First-principles data

Mg6Bi2N (Fm-3m), (111) surface, 10.4 Å film by DFT-r2SCAN -> electron affinity (EA) 3.34 eV
ZnBaOS (Pca2$_1$), (100) surface, 9.4 Å thick film by DFT-HSE06 -> electron affinity (EA) 1.71 eV
CuGeNO (Pmc2$_1$), (010) surface, 13.5 Å thick film by DFT-PBEsol -> electron affinity (EA) 5.11 eV
GaIn$_2$PSb$_2$ (I$\bar{4}$m2), (100) surface, 8.7 Å thick film by DFT-PBEsol -> electron affinity (EA) 4.04 eV
potassium lithium oxide (KLiO) (Cmce), (110) surface, 12.8 Å thick film by DFT-HSE06 -> electron affinity (EA) 0.80 eV
scandium bismuth selenide (ScBiSe$_3$) (P2$_1$/m), (010) surface, 5.9 Å thick film by HSEsol -> electron affinity (EA) 4.13 eV
RhTeCl (C2/m), atomically thin sheet, 3-layer by rVV10 -> electron affinity (EA) 4.64 eV
Y$_2$Be$_2$SiO$_7$ (P$\bar{4}$2$_1$m), (100) surface, 10.9 Å thick film by DFT-r2SCAN -> electron affinity (EA) 1.20 eV
Ba$_4$SbTe$_2$Br (I4/mmm), (100) surface, 13.8 Å thick film by SCAN -> electron affinity (EA) 2.38 eV
BaAgSbSe3 (P21/m), (110) surface, 11.3 Å film by optPBE-vdW -> electron affinity (EA) 3.32 eV
sodium lanthanum chloride (Na$_3$LaCl$_6$) (R$\bar{3}$), (11$\bar{2}$0) surface, 14.0 Å thick film by PBEsol+D3(BJ) -> electron affinity (EA) 2.88 eV
HfSSe, sheet by DFT (LDA) -> electron affinity (EA) 5.38 eV